Ba5 O6 Sr1 in C2/m, n-type conduction
functional: HSE06 + spin-orbit coupling
Seebeck coefficient at 600 K (doping 1e+18 per cm³): -604 μV/K
Seebeck coefficient at 600 K (doping 1e+19 per cm³): -406 μV/K
Seebeck coefficient at 600 K (doping 1e+20 per cm³): -215 μV/K
Seebeck coefficient at 600 K (doping 1e+21 per cm³): -63 μV/K